Simulation summary

When a freestanding sheet of PtSnSe4 (uniaxial strain of +1.2% in the sheet plane, transverse to the shortest primitive vector) is calculated with PW91, the computed minimum direct band gap is 1.240 eV.

We ran PBE on MnNiB2P2 (space group Pm) and found that its net magnetic moment μ is 0.34 Bohr magnetons per atom.